Simulation summary

At the DD-RSH-CAM + a hydrogenic model with r²SCAN's band mass level, As on S's site in 3R-MoS2 (R3m) (on the 3a site with 3 Mo neighbours at a mean 2.40 Å) (remark: this method missed its lab check) shows a transition level above valence band (0/-1) of 0.08 eV and a transition level below conduction band (0/-1) of 1.30 eV.
At the r²SCAN + T-matrix and Boltzmann transport level, Li on Si's site in diamond cubic Si (Fd-3m) (charge -1, 2 unpaired electrons, no free-carrier scattering, 1e20 defects/cm³) (remark: this method missed its lab check on dopants that give free carriers; leaves out scattering by the defect's spin or reorientation; rough, as its electronic state depends on the k-points; rough, as an atom is too loosely held to be harmonic) shows a lattice thermal conductivity at 300 K (free paths limited by boundaries to 20 nm) of 12.2 W/(m K), a lattice thermal conductivity at 300 K (free paths limited by boundaries to 100 nm) of 20.7 W/(m K) and a lattice thermal conductivity at 300 K (free paths limited by boundaries to 1000 nm) of 27.4 W/(m K).
At the r²SCAN+rVV10 level, the etch step (*N)2SiF2 + H2O(g) → (*N)SiF2(OH) + *NH (H2O breaking the Si-N back bond; once the site has reacted with 1 HF; the site also has a dative bond to *NH) on amorphous Si₃N₄ with NH₂ and NH surface densities of 4.3 and 4.3 nm⁻² (at the Si that starts bonded to F at 1.64, F at 1.68, N at 1.86, N at 1.96 and N at 1.97 Å, whose 1.96 Å bond breaks, 1.16 nm² cell) (remark: its edge-sharing tetrahedra may be unusually reactive; one patch of a glass that a learned potential made; one site of one small amorphous model; other bonds change too; the surface is metastable, as it has a lower form) shows a length of the new Si-O bond in the product of 1.69 Å and a length of the new N-H bond in the product of 1.02 Å.
At the PBEsol (partly with r²SCAN force constants) + T-matrix and Boltzmann transport level, a molybdenum substitutional on silicon in 4H-carborundum (P6₃mc, no. 186) (4H, Si(k) site, neutral charge state, 2 unpaired electrons, defect concentration 1×10²⁰ cm⁻³, directionally averaged) (remark: the same calculation in r2SCAN missed its lab check; leaves out scattering by the defect's spin or reorientation; from a small supercell, whose images affect the defect strongly) shows a lattice thermal conductivity at 300 K (free paths limited by boundaries to 20 nm) of 25.1 W/(m K), a lattice thermal conductivity at 300 K (free paths limited by boundaries to 100 nm) of 53.0 W/(m K) and a lattice thermal conductivity at 300 K (free paths limited by boundaries to 1000 nm) of 84.7 W/(m K).